Ni8Zn3Hg3Ge2 (Amm2) | PET-OMat-S (machine-learned potential) | formation energy: 0.0 eV atom⁻¹
ZrFeSb (P6₃mc) | HSE06 | magnetic moment: 0.6 μ_B/atom